| Crystal | Space group | Case | Functional | Remark | Net magnetic moment [μB per atom] |
|---|---|---|---|---|---|
| CoAu5 | - | (101)-cut slab, about 11 Å thick ({331} on the underlying cubic axes), with Ag for the outermost Au | PBEsol | - | 0.3 |
| orthorhombic NpPt | No. 63 | (010) face, 15.4 Å film | PBEsol | - | 2.0 |
| rhombohedral Fe4Ni | No. 166 | (10-11) face, 8.4 Å film | BEEF-vdW | - | 2.3 |
| orthorhombic Ru5Ir6Co | No. 71 | (001) face, 17.0 Å film | optPBE-vdW | doubtful | 0.1 |
| monoclinic Mn2Fe | No. 12 | (100) face, 13.0 Å film | PBEsol | doubtful | 0.1 |
| orthorhombic HfCrP | No. 62 | (001) face, 11.2 Å film | PBEsol | - | 0.1 |
| monoclinic ZrV2SnSe8 | No. 5 | - | r2SCAN | - | 0.2 |
| monoclinic CoCu5Al4 | No. 12 | - | PBEsol | - | 0.1 |
| EuH2 | Pnma | (001) surface, 3.5 Å film | HSE06 | - | 2.3 |
| MnNi3 | R-3m | (0001) surface, 16.2 Å film | PBEsol | - | 1.2 |
| monoclinic Ca2RhF8 | No. 12 | (100) face, 9.0 Å film | HSE06 | - | 0.1 |
| monoclinic V9Ir | No. 12 | (100) face, 6.0 Å film | r2SCAN | doubtful | 0.7 |
| rhombohedral chromium aluminum carbide | No. 166 | (11-20) face, 5.6 Å film | r2SCAN | - | 1.2 |
| Pt4Ni5 | I4/mmm | (100) surface, 7.8 Å film | HSEsol | doubtful: the cells may be in different spin or electronic states, so their differences needn't come from the stated change | 0.8 |
| tetragonal Fe5Co3PtNi | No. 99 | (110) face, 3.8 Å film | HSEsol | - | 2.3 |
| Fe6Pd3PtNi4 | P1 | - | HSE06 | doubtful: the cells may be in different spin or electronic states, so their differences needn't come from the stated change | 1.7 |
| tetragonal CrAl2 | No. 141 | (001) face, 5.8 Å film | r2SCAN | - | 1.1 |
| tetragonal SrPbZnReO6 | No. 82 | - | PBEsol | - | 0.1 |
| rhombohedral Ru2CoNi2Al3 | No. 160 | (11-20) face, 8.2 Å film | BLYP | - | 0.3 |
| orthorhombic Mn2HfWO8 | No. 65 | (010) face, 7.0 Å film | r2SCAN+rVV10 | not the ground state | 0.7 |
| monoclinic Fe5Pt4Pd | No. 10 | - | r2SCAN | - | 1.8 |
| tetragonal EuPtGe3 | No. 107 | (100) face, 8.9 Å film | HSE06 | - | 1.4 |
| cubic SmRh | No. 221 | - | OFR2 | - | 2.7 |
| rhombohedral BaMnF6 | No. 166 | - | r2SCAN | - | 0.4 |
| monoclinic KFeAgF6 | No. 5 | (100) face, 11.8 Å film | optB88-vdW | - | 0.4 |
| trigonal CeAl2Ge2 | No. 164 | (10-11) face, 9.7 Å film | PBEsol | - | 0.2 |
| tetragonal TbNi2Ge2 | No. 139 | - | HSE06 | - | 1.2 |
| monoclinic MnPtSe4 | No. 12 | - | rVV10 | not the ground state | 0.5 |
| MnCoO4 | Imma | (110) surface, 4.0 Å film | LDA | - | 0.3 |
| tetragonal U2Pt2Sn | No. 127 | - | r2SCAN+SOC | - | 0.8 |
| monoclinic trivanadium tetrasulfide | No. 12 | (110) face, 15.3 Å film | PBEsol | not the ground state | 0.3 |
| monoclinic Co3Ni2O8 | No. 12 | (100) face, 8.9 Å film | r2SCAN+rVV10 | - | 0.4 |